Computed values

- low-density amorphous InGaZnO₄ (5.24 g/cm³), O atom (bonded to 1 Ga and 2 Zn; 3.05 Å from the defect) at interstitial H (charge -1; as a hydroxyl; nearest metals Zn at 2.5 Å, In at 2.7 Å, Zn at 2.7 Å, Ga at 3.0 Å and Zn at 3.2 Å): HSE06 on r2SCAN geometries (remark: such values missed their lab check; a learned potential made the glass; metals trap two of the electrons, and in HSE06 such forms are almost never as stable as charge +1; includes a lasting rearrangement of the glass; the sign means little, as η is near 1) ¹⁷O C_Q 4.94 MHz